First-principles data

| formula | space group | system | method | remark | result |
|---|---|---|---|---|---|
| bare α-Al2O3(0001) | - | band of the antisymmetric Al-O stretch of O bonded to three Al and Mo (mixed with the Al-F stretch of F bonded to Al and Mo; the lower in wavenumber of 2 such; one mode per cell) at the reacting site after the step MoF6 → MoF5* + F*, 1.4 nm² cell | HSE06-D3(BJ) | such values missed their lab check in r2SCAN+rVV10; the product may have lower forms; less sure, as it couples to atoms that were held | harmonic frequency ω 742 1/cm |
| Ru2Al3 | I4/mmm | Ta diffusion via vacancies, occupying the Al lattice site, associated with a missing Al atom | r²SCAN | - | q_Bader(Ta) at the transition state 0.76 e; μ(Ta) at the transition state 0 μB; relaxation volume ΔV_rel at the transition state -3.2 Å3; d_min(Ta-Ru) at the TS 2.46 Å; d_min(Ta-Al) at the TS 2.67 Å |
| diamond-cubic Ge | Fd-3m | Sb on Ge's site next to interstitial H, in its lowest form at each charge | DD-r²SCAN | - | minimum principal component of the elastic dipole tensor for q = 0 (positive = expansive) 6.1 eV; intermediate eigenvalue of the elastic dipole tensor in charge state 0 (positive for lattice expansion) 6.1 eV; P_1 in the 0 charge state (elastic dipole principal values ordered P_1 ≥ P_2 ≥ P_3, positive for dilatation of the crystal) 9.4 eV |
| ZrO2:Al (Pca2₁, 12.5% cation-site substitution, 3.12% of O sites vacant for charge balance) | - | single-domain (001) epitaxial film at +2% in-plane biaxial strain, single Zr28Al4O62 SQS, 1 ∥ long axis, 3 ∥ polarization defined relative to the fluorite phase | r²SCAN+rVV10 | not checked against measurements; the polar phase is strongly distorted; a more distorted form of the stress-free polar phase is lower | stiffness matrix element C44 68 GPa; stiffness matrix element C55 19 GPa; stiffness matrix element C66 49 GPa |
| RuAl | Pm-3m | kink in the step along [1-11] on the (110) surface, non-reconstructed vicinal (6 5 -2), kinks 8.6 Å apart, terraces 8.0 Å wide, Al-poor kink (ΔN_Al = −0.5 vs. crystal plus terraces), Al site with CN = 12 (cutoff 3.09 Å) | PBEsol | - | outward relaxation perpendicular to the vicinal surface relative to the bulk-terminated position 0.03 Å; mean bond-length relaxation (d − d_bulk)/d_bulk 0.0 % |
| Ta | Im-3m | V(Ta)-mediated In(Ta) diffusion, path: the lowest for long-range travel | PBEsol | a rival form or path lies close; this method missed its lab check | migration volume (positive if pressure raises the barrier) 0.3 Å3; biaxial strain sensitivity of the activation energy for migration, (110) plane, tension positive, signed minimum over orientations -65 meV/%; biaxial strain sensitivity of the activation energy for migration, (110) plane, tension positive, signed maximum over orientations 41 meV/%; lowest (signed) strain coefficient of the migration energy among orientations, under uniaxial tension along [100] -14 meV/%; highest change in migration barrier per unit tensile strain over all orientations, uniaxial stress along [100] 6 meV/% |
| reaction Ru(Me-amd)2(CO)2* → Ru(CH3NC(CH3)NCH2)(Me-amd)(CO)2* + H* on Ru(10-15) precovered with 5.9 Si per nm² | - | 1.69 nm² cell, Me-amd: N,N'-dimethylacetamidinate | harmonic transition-state theory on optB88-vdW//rev-vdW-DF2 | the same calculation in rev-vdW-DF2 missed its lab check on clean surfaces' barriers; an adsorbed state may be short-lived; may be too fast, as any rise to the separated fragments isn't counted | log10(k_f/s⁻¹) at 200 °C 5.3; log10(k_f/s⁻¹) at 300 °C 6.8; log10(k_f/s⁻¹) at 400 °C 7.9 |
| w-AlN | - | complex formed by a Sc substitutional on Al and a B substitutional on Al (ScAl–BAl), charge +1, spin 1/2, about Cs symmetry, nucleus: B with 3 N at 1.48 to 1.53 Å, part of the defect, 2.77 Å from the atom with the most spin | r²SCAN on HSE06 geometries | in a test radical the isotropic part was over 25% off the all-electron value | a_iso(¹¹B) 0.03 MHz; ¹¹B anisotropic hyperfine constant b (A∥ = a + 2b) 0.55 MHz |
| gas-phase oxidative addition NbHCp2 + H2O → NbH2Cp2(OH) | - | - | transition-state theory with Eckart tunneling on ωB97M-V//ωB97X-D3(BJ) | this method missed its lab check on rates; needs a change of spin, so may be far slower; may be far slower at low pressure | log10(k_∞/cm³ molecule⁻¹ s⁻¹) at 100 °C on the singlet surface -19.4; log10(k_∞/cm³ molecule⁻¹ s⁻¹) at 200 °C on the singlet surface -18.4; log10(k_∞/cm³ molecule⁻¹ s⁻¹) at 300 °C on the singlet surface -17.6; log10(k_∞/cm³ molecule⁻¹ s⁻¹) at 400 °C on the singlet surface -17.0 |
| amorphous gallium zinc oxide with an atomic Ga:Zn ratio of 5:1 | - | Zn atom (bonded to 5 O; 3.37 Å from the defect) at interstitial H (charge -1; as H on metal; nearest metals Ga at 1.6 Å, Ga at 2.7 Å, Ga at 3.2 Å, Ga at 3.2 Å and Zn at 3.4 Å) | r²SCAN | such values missed their lab check; a learned potential made the glass; usually not the lowest form at this charge; includes a lasting rearrangement of the glass | ⁶⁷Zn quadrupole coupling constant (C_Q) 19.5 MHz; asymmetry parameter of the nuclear quadrupole interaction 0.86 |
| amorphous gallium zinc oxide with an atomic Ga:Zn ratio of 2:1 | - | Zn atom (bonded to 4 O at 1.93 to 2.05 Å), defect-free, melt-quenched sample 6 | LAK on r²SCAN geometries | such values missed their lab check; a learned potential made the glass | ⁶⁷Zn quadrupole coupling constant (C_Q) 32.5 MHz |
| Pd | Fm-3m | F trapped at a vacancy, F next to 12 Pd | r²SCAN | not checked against measurements; run without spin, though r2SCAN would give the crystal moments | E_b of interstitial F to the vacancy (no ZPE, E_b > 0 for attraction) 2.29 eV; interstitial F–vacancy binding energy including zero-point energy (positive = attractive) 2.33 eV |
| bixbyite Sc2O3 | - | complex formed by a Zr substitutional on Sc and a N substitutional on O (ZrSc–NO), energetically preferred configuration in each charge state | HSE06 | not checked against measurements | Ω_rel at q = 0 3.5 Å3; min. slope of formation energy vs. (001) biaxial tensile strain across orientational variants of the defect, charge 0 -49 meV/%; biaxial strain coefficient of the defect formation energy ((001) plane, tensile positive), highest value over all orientations, charge state 0 -40 meV/%; lowest slope of formation energy vs. tensile strain among defect orientations, uniaxial stress along [110], charge 0 -29 meV/%; strain derivative of the defect formation energy for uniaxial stress along [110] (tensile strain positive), charge state 0, maximum over defect orientations -7 meV/% |
| rutile TiO2 | P42/mnm | complex formed by an O vacancy and a Mg substitutional on Ti (VO–MgTi), charge +1, spin 1/2, about C1 symmetry, nucleus: Ti with 6 O at 1.86 to 2.04 Å, 4.51 Å from the atom with the most spin | DD-PBE0 on HSE06 geometries | this charge is never the stable one | isotropic part of the ⁴⁷Ti hyperfine tensor -0.32 MHz; ⁴⁷Ti anisotropic hyperfine coupling b (A∥ = a + 2b) -0.12 MHz; nuclear quadrupole coupling constant C_Q of ⁴⁷Ti -21.8 MHz; net spin within the atom's Voronoi cell 0.001 electrons |
| HfO2:Al (Pca2₁, 12.5% cation-site substitution, 3.12% of O sites vacant for charge balance) | - | Hf28Al4O62 SQS supercell, one configuration, matched to the polar phase's (001) plane at +2% biaxial strain, own lowest-energy orientation | r²SCAN | not checked against measurements; the best-oriented polar phase is strongly distorted | pseudocubic short-axis length 4.950 Å; intermediate pseudocubic lattice parameter 5.082 Å; longest pseudocubic lattice constant 5.383 Å |
| NbAl3 | I4/mmm | Sn migration by the vacancy mechanism, on Al's site, paired with a vacancy of Al | r²SCAN | not checked against measurements; activation energies built on it missed their lab check | barrier to migration parallel to the (001) plane 1.14 eV; upper bound on the migration barrier for three-dimensional diffusion 1.79 eV; peak energy of the highest impurity–vacancy exchange step, measured from the most strongly bound impurity–vacancy pair 1.01 eV |
| freestanding (111)-oriented monoclinic ZrO2 (P21/c) thin film with a thickness of 6 cation layers | - | clean surfaces, 1 substitutional Ti for Zr in a 49 Å² lateral cell, dopants at the film centre | r²SCAN+rVV10 | not checked against measurements | dopant solution energy (rutile TiO2 consumed, monoclinic ZrO2 formed) 0.352 eV per Ti; absolute difference in vacuum-level step between the doped and undoped films 0.20 eV |
| single adatom of W on Cu(111) with one quarter of its top-layer sites taken by Pb | - | - | transition-state theory on RPBE with r²SCAN+rVV10's prefactor | not checked against measurements; the adatom is metastable, as it's lower once it enters or rearranges the surface; functionals disagree on its spin; the added element's arrangement is assumed | hopping rate per path in the easiest direction at 25 °C 0.22 s⁻¹; hopping rate per path in the easiest direction at 100 °C 94 s⁻¹; hopping rate per path in the easiest direction at 250 °C 93000 s⁻¹; hopping rate per path in the easiest direction at 400 °C 4.2e+06 s⁻¹ |
| mono-H-terminated Si(100)-(2×1) (one H bonded to each dimer atom) | - | etch step I(g) → I (on its neighbour Si and a further Si), with the surface's Si-Si parted (the first reaction of I• near the Si-Si back bond of (*Si)2(*SiH)SiI), 1.18 nm² surface cell | r²SCAN+rVV10 | this method missed its lab check on barriers; a barrierless path may exist; a lower path may exist; another bond may react more easily; semilocal DFT tends to lower or remove radicals' barriers; the saddle may be that of another motion; without the halogen atom's spin-orbit coupling | transition-state energy relative to the separated reactants -0.24 eV |
| interstitial Ir in porous organosilicate glass (SiCOH) (methyl:Si ratio 2:3) | - | charge: 0, configurational average over supercells | r²SCAN | the glass is a bond-switching model; a saddle is unconfirmed | atoms-in-molecules charge of Ir at the migration TS -0.17 e; net spin moment at the transition state of migration 1 μB; d_min(Ir–X), X = any atom, migration saddle point 1.55 Å; host strain energy at the saddle point of the hop 6.91 eV |
| reaction Si2H6* → 2 SiH3* on Ni-terminated δ-Ni2Si(100) (axes b < a < c) precovered with 5.7 Cl per nm² | - | surface cell area 1.05 nm² | harmonic transition-state theory on optB88-vdW//rev-vdW-DF2 | the same calculation in rev-vdW-DF2 missed its lab check on clean surfaces' barriers; the layer rearranges into a higher form than its reference, and a lower one may exist; it may split as it lands; a lower path, on which other bonds change too, may exist | log10(k_f/s⁻¹) at 200 °C 0.0; log10(k_f/s⁻¹) at 300 °C 2.1; log10(k_f/s⁻¹) at 400 °C 3.6 |
| InGaZnO4 | P2/m | Li on Zn's site next to interstitial F, Ga and Zn ordered in rows, charge +1, spin 3/2, about C1 symmetry, nucleus: O with 2 Ga at 1.85 to 2.10 Å, 3.9 Å from the atom with the most spin | DD-PBE0 on HSE06 geometries | - | ¹⁷O Fermi contact term -15.9 MHz; anisotropic part b of the ¹⁷O hyperfine interaction (A∥ = a_iso + 2b) -32.6 MHz; ¹⁷O C_Q -9.43 MHz; net spin within the atom's Voronoi cell 0.615 electrons |
| MgO | Fm-3m | Sc on Mg's site next to Ti on Mg's site, charge +1, spin 1, about C2v symmetry, nucleus: O with 6 Mg at 2.08 to 2.11 Å, 4.7 Å from the atom with the most spin, mean of 2 alike | r²SCAN on HSE06 geometries | - | ¹⁷O C_Q 0.19 MHz; net spin within the atom's Voronoi cell 0.001 electrons |
| 4H-SiC | P63mc | complex formed by a F substitutional on C and a C-on-Si antisite (FC–CSi), 4H polytype, charge -3, on the Si site with 4 C at 1.89 to 1.90 Å, atom: C with 3 Si at 1.76 to 1.77 Å, 2.4 Å from the defect | r²SCAN | - | ground-state q_Bader(C) -2.61 e; Δq_Bader(C) relative to the pristine bulk 0.12 e |